orthorhombic AgCs₂Se₄Ta [Fddd, orthorhombic], ε_[010] = +2%, uniaxial by HSE06 hybrid DFT → computed bandgap energy 2.97 eV
rhombohedral ordered Cd₀.₂Hg₀.₄Zn₀.₄Te [R3m, rhombohedral] by GGA-PBEsol → volume per atom 31.8 Å³ per atom
cubic InMgRhZr [F4̄3m, cubic] by r2SCAN-L → volume per atom 18.8 Å³ per atom
rhombohedral ordered Mg₀.₄Cd₀.₄Zn₀.₂Te [R3m, rhombohedral] by PET-OMAD-S (machine-learned potential) → bulk elastic modulus 39 GPa